Calculated properties

crystal  space group  case  functional  remark  result
MoO2(acac)2 adsorbed on Mo(111)  -  acac: acetylacetonate  detailed balance with unit sticking on optB88-vdW//rev-vdW-DF2  the same calculation in rev-vdW-DF2 missed its lab check on binding energies; some starts fell apart, so it may be short-lived  base-10 logarithm of the desorption rate constant in s⁻¹ at 200 °C -50.6; base-10 logarithm of the desorption rate constant in s⁻¹ at 300 °C -37.8; base-10 logarithm of the desorption rate constant in s⁻¹ at 400 °C -28.9
Ga(OH)2(H2O)–PH2 + H3O⁺(aq) (Ga–P acid hydrolysis, GaP cluster model)  -  6 further explicit waters, etchant at 1 mol/L, hydrolysis  r2SCAN-D4/SMD//B3LYP-D4  this method missed its lab check; the metal has fewer neighbors than in many solids, so may react far more easily than its film; the metal may hold too few waters; ωB97M-V's barriers on metals are below measured ones  ΔG‡ at 25 °C (maximum rise in G from the reactants or any prior minimum) 52.8 kJ/mol; decadic logarithm of the Eyring–Polanyi rate per bond in s⁻¹ at 25 °C with etchant at 1 mol dm⁻³ 3.5
diffusion of the pair of substitutional Ge and a vacancy on Si sites along the Σ19 (331)[1-10] symmetric tilt grain boundary in diamond-cubic Si  -  charge 0  PBEsol  not checked against measurements; not relaxed in its magnetic state  E_seg vs. the same defect in bulk Si (negative = bound) -0.91 eV
amorphous InGaZnO4  -  96 O atoms, defect-free, quenched sample 6  LAK on r2SCAN geometries  such values missed their lab check; a learned potential made the glass  mean abs(C_Q) of O-17 over all sites 3.08 MHz; magnitude of the ¹⁷O quadrupole coupling constant C_Q averaged over the 34 atoms with 3 metal nearest neighbors 4.32 MHz; magnitude of the ¹⁷O quadrupole coupling constant C_Q averaged over the 59 atoms with 4 metal nearest neighbors 2.44 MHz; magnitude of the ¹⁷O quadrupole coupling constant C_Q averaged over the 3 atoms with 5 metal nearest neighbors 1.68 MHz
a-InGaO (In:Ga = 1:1)  -  O atom (bonded to 3 In and 1 Ga; 3.58 Å from the defect) at an O vacancy (charge 0; the missing O was bonded to 4 In; nearest metals In at 1.7 Å, In at 2.1 Å, In at 2.5 Å, In at 2.6 Å and Ga at 3.8 Å)  HSE06 on r2SCAN geometries  such values missed their lab check; a learned potential made the glass; includes a lasting rearrangement of the glass  ¹⁷O quadrupolar coupling constant C_Q 1.51 MHz
freestanding HfO2 membrane with (011) faces and 8 cation layers, derived from the polar oIII polymorph (Pca2_1)  -  polar axis c, bare, faces named by its polarization as cut  PBEsol on r2SCAN+rVV10 geometries  not checked against measurements; the film left that phase as it relaxed, and what it became depends on the search  surface excess energy per unit area relative to the parent crystal, averaged over both sides 1.361 J/m²; energy with respect to the bulk monoclinic (P21/c) phase 454.4 meV per cation; vacuum level step across the film (positive-polarization side minus negative-polarization side) 0.00 eV
Lu4Ni13C4 (lutetium nickel carbide)  Cmmm, no. 65  r2SCAN structure, axes c < a < b  LAK  -  Fermi velocity averaged over the Fermi surface 2.42 ×10⁵ m/s
a Ge dangling bond (backed by three Ge) near the interface of GeO2 on Ge(001)  -  1.5 Å into the Ge from interface 2, total charge 0, reaction: Ge• + HF → Ge-F + H  HISS + transition-state theory with a kT/h prefactor  one path at one site in one model; the released atom ends up bonded, not free; more than one step, with one saddle converged; the reactants have a lower arrangement; not checked against measurements  common logarithm of the forward rate coefficient in s⁻¹, with zero-point correction, at 125 °C -1.0; common logarithm of the forward rate coefficient in s⁻¹, with zero-point correction, at 400 °C 4.9